NbTaLu2O8 (C2, monoclinic) / DFT (r2SCAN) / volume 12 Å³/atom
SnLaMg2Ge (I4mm, tetragonal), (100) face, 13.2 Å film / DFT (PBEsol) / surface energy 1.1 J/m2
GaCaLiN2 (P21/c, monoclinic), (010) face, 10.3 Å film / r²SCAN+D4 / electron affinity 1.9 eV
MgSO4 (I-4, tetragonal), (100) face, 10.4 Å film / DFT (r2SCAN) / surface energy 0.5 J/m2
Pd2V3 (I4/mmm, tetragonal), point defect Ti_V (13-fold site), 1 in 15 / DFT (r2SCAN) / substitution energy -0.4 eV
ordered AlP0.2Sb0.8 (R3m, rhombohedral), (11-20) face, 8.5 Å film / DFT (r2SCAN) / ionization potential 5.2 eV
CsKSnF6 (C2) / DD-r²SCANH / calculated band gap 12.0 eV
Y3ScO (R-3m), N substituting for O, 1 in 7 / DFT (r2SCAN) / substitution energy 2.7 eV